First-principles data

amorphous oxide with a metal composition of In:Ga:Zn = 1:2:1, Ga atom (bonded to 4 O; 3.16 Å from the defect) at an O vacancy (charge +2; the missing O was bonded to 1 In and 2 Ga; nearest metals In at 2.4 Å, Ga at 2.4 Å, Zn at 2.7 Å, Zn at 2.8 Å and Zn at 3.0 Å); LAK on r2SCAN geometries (remark: such values missed their lab check; a learned potential made the glass; the sign means little, as η is near 1); ⁷¹Ga quadrupole coupling C_Q (eQV_zz/h) -10.3 MHz